Calculated properties

| Compound | Space group | Theory | DOS at E_F [per eV per atom] |
|---|---|---|---|
| Cs2Hg5 | C2/m | r2SCAN | 0.42 |
| Sc4Pd2ZnAl | R-3m | r2SCAN | 0.61 |
| ScZrMn17 | P1 | r2SCAN | 0.59 |
| Pr2Ni2Sn | Immm | r2SCAN | 0.67 |
| CuScTiS4 | Imma | r2SCAN | 0.030 |
| MgMnAlS4 | Imma | r2SCAN | 0.22 |
| Sc5Au | C2/m | r2SCAN | 0.87 |
| MgPd3 | I4/mmm | r2SCAN | 0.49 |